1. LaY (No. 156), +0.75% [11̄00]/[112̄0] shear strain: MACE-MPA-0 (machine-learned potential) energy relative to the unstrained cell 0.117 meV/atom, shear stress 0.144 GPa
2. Co3NiSi8 (R-3m), +3% biaxial strain in the (0001) plane, other dimensions held: GFN1-xTB (tight binding) energy relative to the unstrained cell 24.03 meV/atom, mean in-plane stress, positive in tension 8.314 GPa
3. Ag₇CuNi₄Sn₄ (No. 6), +2% equibiaxial strain in (010): MACE-MPA-0 (machine-learned potential) energy relative to the unstrained cell 3.284 meV/atom, mean in-plane stress, positive in tension 1.469 GPa
4. ordered Ga₀.₇₅Al₀.₂₅As (No. 6), +2% equibiaxial strain in (001): PET-MAD-S 1.6 (machine-learned potential) energy relative to the unstrained cell 8.608 meV/atom, mean in-plane stress, positive in tension 2.932 GPa
5. K₅AgS₃ (No. 189), -1.5% equibiaxial strain in (0001): MACE-MPA-0 (machine-learned potential) energy relative to the unstrained cell 2.902 meV/atom, mean in-plane stress, positive in tension -0.971 GPa
6. ordered Ge₀.₆₂₅Si₀.₃₇₅ (No. 25), +1.5% uniaxial deformation along [100]: r2SCAN energy relative to the unstrained cell 2.203 meV/atom, uniaxial stress, positive in tension 2.268 GPa
7. pyrochlore Y₂Mn₂O₇, -0.75% equibiaxial strain in (001): SevenNet-l3i5 (machine-learned potential) energy relative to the unstrained cell 1.334 meV/atom, mean in-plane stress, positive in tension -2.483 GPa
8. fluorite-type nickel disilicide, -1.5% equibiaxial strain in (111): CHGNet 0.3.0 (machine-learned potential) energy relative to the unstrained cell -0.268 meV/atom, mean in-plane stress, positive in tension -0.763 GPa
9. wurtzite magnesium monoxide, (112̄0) biaxial strain, ε∥ = +3%, ε⊥ = 0: vdW-DF energy relative to the unstrained cell 15.98 meV/atom, mean in-plane stress, positive in tension 6.463 GPa
10. Sr₂ScTaO₆ (No. 123), +1.8% [110]/[001] shear strain: PBE energy relative to the unstrained cell 0.907 meV/atom, shear stress 1.197 GPa
11. Hf₄TiCN₄ (No. 160), (101̄0) biaxial strain, ε∥ = -4.5%, ε⊥ = 0: SevenNet-0 (machine-learned potential) energy relative to the unstrained cell 99.06 meV/atom, mean in-plane stress, positive in tension -35.25 GPa
12. ScZnInO4 (R3m), -1.6% uniaxial strain along [11-20]: r²SCAN+rVV10 energy relative to the unstrained cell 1.521 meV/atom, uniaxial stress, positive in tension -2.448 GPa